Simulation summary

## the reaction SiCl4* → SiCl3* + Cl* on Si-terminated tetragonal WSi2(112) precovered with 4.8 Cl per nm², 1.24 nm² cell
RPBE//rev-vdW-DF2 results
remark: the surface itself rearranges; the layer rearranges into a higher form than its reference, and a lower one may exist; the barrier may be too high, as the path starts above the reactants' lowest state
ETS − E(separately adsorbed products): 1.69 eV

## NiCl2* → NiCl* + Cl* on Al/Ni-terminated NiAl(110) with 7.5 preadsorbed CH3 per nm², slab cell with a surface area of 0.94 nm²
rev-vdW-DF2 results
remark: this method missed its lab check on clean surfaces' barriers; the layer rearranges into a lower form than its reference; an adsorbed state may be short-lived; the layer has a lower arrangement that the search missed; the saddle has no imaginary mode on a rigid slab; the layer rearranges into a higher form than its reference, and a lower one may exist; the barrier may be too low, as DFT didn't follow the whole path
ETS − E(separately adsorbed products): 1.51 eV

## Si3H8* → SiH3SiH2SiH2* + H* on Co/Si-terminated CoSi(100) with 4.3 preadsorbed PF3 per nm², slab cell with a surface area of 1.17 nm²
optB88-vdW//rev-vdW-DF2 results
remark: the same calculation in rev-vdW-DF2 missed its lab check on clean surfaces' barriers; an adsorbed state may be short-lived
ETS − E(separately adsorbed products): 0.19 eV

## reaction HCl* → Cl* + H* on Ru/Si-terminated CsCl-type RuSi(110) precovered with 3.1 Cl per nm², slab cell with a surface area of 0.97 nm²
r2SCAN+rVV10//rev-vdW-DF2 results
remark: the same calculation in rev-vdW-DF2 missed its lab check on clean surfaces' barriers
ETS − E(separately adsorbed products): 1.15 eV
ETS(covered) − ETS(clean), both relative to the gas phase: -0.03 eV

## the reaction CH3CH2I* → CH3CHI* + H* on Rh(111) precovered with 9.9 F per nm², 1.01 nm² cell
rev-vdW-DF2 results
remark: this method missed its lab check on clean surfaces' barriers; an adsorbed state may be short-lived
ETS − E(separately adsorbed products): 0.53 eV

## the reaction SiH3Cl* → SiH3* + Cl* on Si-terminated NbSi2(10-12) precovered with 13.7 Si per nm², 1.53 nm² cell
RPBE//rev-vdW-DF2 results
remark: the surface itself rearranges; the layer has a lower arrangement that the search missed
ETS − E(separately adsorbed products): 1.70 eV

## reaction Me-amd* → CH3NC(CH3)NCH2* + H* on Ru(10-15) precovered with 23.6 B per nm², 1.35 nm² cell, Me-amd: N,N'-dimethylacetamidinate
RPBE//rev-vdW-DF2 results
remark: the surface itself rearranges; the barrier may be far too high, as the path may not begin at the reactant's lowest pose; the search may have missed a lower arrangement of the layer; the barrier may be too low, as DFT didn't follow the whole path
ETS − E(separately adsorbed products): 2.47 eV

## elementary step Si3H8* → SiH3SiH2SiH2* + H* on the Si-precovered (15.8 per nm²) Si-terminated PtSi(011) surface, axes b < a < c, slab cell with a surface area of 1.58 nm²
r2SCAN+rVV10//rev-vdW-DF2 results
remark: the same calculation in rev-vdW-DF2 missed its lab check on clean surfaces' barriers; the surface itself rearranges; the layer rearranges into a lower form than its reference; an adsorbed state may be short-lived; the search may have missed a lower arrangement of the layer
ETS − E(separately adsorbed products): 2.04 eV

## BH3* + F* → BH2* + HF* on Ir(211) (12.8 F/nm² precoverage), slab cell with a surface area of 1.09 nm²
r2SCAN+rVV10//rev-vdW-DF2 results
remark: the same calculation in rev-vdW-DF2 missed its lab check on clean surfaces' barriers; a bond is so stretched that an adsorbate may be little more than its pieces; the layer rearranges into a higher form than its reference, and a lower one may exist; an adsorbed state may be short-lived
ETS − E(separately adsorbed products): 1.88 eV

## elementary step SiHCl3* → SiHCl2* + Cl* on the Si-precovered (7.6 per nm²) Si-terminated IrSi(011) surface, axes b < a < c, slab cell with a surface area of 1.57 nm²
RPBE//rev-vdW-DF2 results
remark: the surface itself rearranges; a pose with a barely broken bond is lower; an adsorbed state may be short-lived; the saddle is mainly another motion than the bond's breaking
ETS − E(separately adsorbed products): 1.37 eV

## elementary step H2O2_ad → 2 OH_ad on Mo(110) with a Cl precoverage of 8.9 × 10¹⁴ atoms/cm², slab cell with a surface area of 1.12 nm²
rev-vdW-DF2 results
remark: this method missed its lab check on clean surfaces' barriers; the layer rearranges into a higher form than its reference, and a lower one may exist; the barrier may be too high, as the path starts above the reactants' lowest state; the saddle is mainly another motion than the bond's breaking
ETS − E(separately adsorbed products): 5.51 eV

## SiH2Cl2* dissociation into SiH2Cl* and Cl* on Si-terminated TaSi2(10-12) with 6.5 preadsorbed I atoms per nm², slab cell with a surface area of 1.53 nm²
RPBE//rev-vdW-DF2 results
remark: the surface itself rearranges; an adsorbed state may be short-lived; the layer rearranges into a higher form than its reference, and a lower one may exist; the search may have missed a lower arrangement of the layer
ETS − E(separately adsorbed products): 0.43 eV

## Si3H8* splitting into SiH3SiH2* and SiH3* on the (111) facet of C54-TiSi2, Si-terminated, with 5.9 I per nm² preadsorbed, slab cell with a surface area of 1.36 nm²
r2SCAN+rVV10//rev-vdW-DF2 results
remark: the same calculation in rev-vdW-DF2 missed its lab check on clean surfaces' barriers; the layer rearranges into a higher form than its reference, and a lower one may exist; the surface itself rearranges; the layer has a lower arrangement that the search missed
ETS − E(separately adsorbed products): 1.53 eV